First-principles data

Crystal  Space group  System  Functional  Remark  Result
Cd  #194  glide on (0001) with slip vector 1/3[2-1-10]  LDA on r2SCAN geometries  not checked against measurements; the true top may lie between two points  unstable stacking energy, atoms relaxed laterally as well as along the fault normal 80.2 mJ/m²
amorphous multicomponent oxide with In, Ga and Zn cations in a mole ratio of 1:3:2  -  O atom (bonded to 2 Ga at 1.83 to 1.84 Å), quenched sample no. 3, free of defects  DFT (r2SCAN)  such values missed their lab check; a learned potential made the glass  ¹⁷O quadrupole coupling constant (C_Q) 4.41 MHz; quadrupolar asymmetry 0.77
bare Mo(110)  -  surface Mo atom (bonded to H and 10 Mo, and to Si of the adsorbate; level with the adsorbate-free surface's top heavy atom) beside the adsorbed product of the step SiH2Cl* → SiH2* + Cl* (earlier: SiH2Cl2 dissociates at its bond to Cl), coverage 0.89 per nm²  RPBE ΔSCF on r2SCAN+rVV10 geometries  its lab check passed, but had no case like this; the product may have lower forms  binding energy E$_b$ of the molybdenum 3d5/2 level with respect to the Fermi energy after calibration to one experimental line 227.63 eV; Mo 3d5/2 CLS relative to the substrate component -0.27 eV
ZrSi  Cmcm  Si on Zr's site paired with one Zr vacancy  RPBE  the same calculation in r2SCAN missed its lab check on diffusion in compounds; a lower path may exist  activation energy for migration along [100] 2.56 eV; diffusion activation energy Q along the a axis, defect formation plus migration, stoichiometric composition at 300 °C 7.38 eV; migration energy along a, referenced to the lowest-energy metastable state on the migration path 2.49 eV; activation energy for migration along [010] 3.08 eV; activation energy for diffusion along b (formation + migration), stoichiometric crystal at 300 °C 7.89 eV; activation energy for b-axis migration, measured from the lowest-lying metastable configuration on the path 3.00 eV
scission of surface-bound BH$_2$N(CH$_3$)$_2$ into surface-bound N(CH$_3$)$_2$ and BH$_2$ on W(110)  -  -  harmonic transition-state theory on r2SCAN+rVV10//rev-vdW-DF2  the same calculation in rev-vdW-DF2 missed its lab check on barriers; the barrier may be too low, as DFT didn't follow the whole path  lg(k$_{fwd}$/s⁻¹) at 200 °C 2.3; lg(k$_{fwd}$/s⁻¹) at 300 °C 4.4; lg(k$_{fwd}$/s⁻¹) at 400 °C 5.9; 300 °C reverse rate constant per site at unit coverages, log10(k/s⁻¹) 4.6; log10 γ at 300 °C, γ = reaction probability per gas-surface collision 0.0
HfZrO$_4$  #7  Mg-for-Hf substitution (MgHf), polar orthorhombic phase, Hf and Zr in alternate (001) planes, charge -1, spin 1/2, about C1 symmetry, nucleus: O with 1 Mg at 2.11 Å, 1 Hf at 2.26 Å and 1 Zr at 2.28 Å, with the most spin  r2SCAN on HSE06 geometries  in a test radical the isotropic part was over 25% off the all-electron value  isotropic hyperfine parameter a for ¹⁷O -92.8 MHz; ¹⁷O dipolar hyperfine coupling T (A∥ = a$_{iso}$ + 2T) -116 MHz
S on the Ti site at the (101) twin boundary in C54 TiSi$_2$  -  one solute per 0.80 nm² of boundary, lattice parameters ordered a < b < c  DFT (PBEsol)  not checked against measurements  Δ(2γ_int) per solute atom in the Rice-Wang model, solute at its most stable site on either fracture surface (negative = embrittling) -4.07 eV
InGaZnO$_4$  #10  Mg–H complex (Mg$_{\mathrm{Zn}}$–H$_{\mathrm{i}}$), Ga and Zn ordered in rows, charge +1, C1 symmetry, local vibrational mode: the highest of 3, mainly a stretch of O-H  RPBE at r2SCAN's lattice  -  mode frequency (harmonic) 3531 1/cm
gas-phase silylation NiCp2 + SiH4 → Ni(SiH3)Cp + CpH  -  -  ωB97M-V//ωB97X-D3(BJ)  not checked against measurements  enthalpy barrier at 298 K with respect to the free reactants on the triplet potential energy surface 169.9 kJ mol⁻¹
dissociation of aqueous [GaCl(H$_2$O)$_5$]²⁺ into [GaCl(OH)(H$_2$O)$_4$]⁺ and H⁺  -  -  PBE0-D3(BJ)/SMD//B3LYP-D4 with no outer waters and a literature proton hydration energy  the same calculation in ωB97M-V/SMD missed its lab check; the method's mean absolute error on like measurements is 4.1 log units  pKa (25 °C) 0.1
amorphous multicomponent oxide with In, Ga and Zn cations in a mole ratio of 3:2:1  -  O atom (bonded to 1 In, 1 Ga and 1 Zn at 1.84 to 2.11 Å), quenched sample no. 1, free of defects  LAK on r2SCAN geometries  such values missed their lab check; a learned potential made the glass  ¹⁷O quadrupole coupling constant (C_Q) 3.98 MHz
amorphous multicomponent oxide with In, Ga and Zn cations in a mole ratio of 2:1:3  -  O atom (of a hydroxyl; neighbours Zn at 2.01 Å (which has 4 O), Zn at 2.02 Å (4 O), Zn at 2.04 Å (4 O); H at 0.979 Å; 0.98 Å from the defect) at interstitial H (charge +1; as a hydroxyl; nearest metals Zn at 2.5 Å, Zn at 2.5 Å, In at 2.7 Å, Zn at 2.7 Å and In at 3.0 Å)  LAK ΔSCF on r2SCAN geometries  a learned potential made the glass; without the cell's charged background, about 0.2 eV higher per unit of positive charge  O 1s XPS binding energy shift vs. the mean over O atoms in the defect-free film 2.39 eV